Simulation summary

According to DFT (r2SCAN), SmCoGe (space group Pnma) has a volume of 19 Å³/atom.